Simulation summary

At the r2SCAN meta-GGA level, the (101) facet of La3Ni2B2N3 (space group I4/mmm, no. 139) (outermost layer Ni, subsurface B) shows a workfunction of 2.89 eV. At the r2SCAN meta-GGA level, the (20-3) surface of Ti3W (space group P21/m) (ending in Ti (out of Ti3W) over Ti2W (out of Ti3W) and Ti3W) shows a workfunction of 3.39 eV. According to r2SCAN meta-GGA, the (101) facet of Ag6CrSiO8 (space group I4_1/amd, no. 141) (outermost layer O (out of AgSiO2), subsurface Ag) has a workfunction of 6.14 eV. According to r2SCAN meta-GGA, the (111) facet of BaPdSi (space group P2_13, no. 198) (outermost layer Pd, subsurface 3 Si) has a workfunction of 3.67 eV.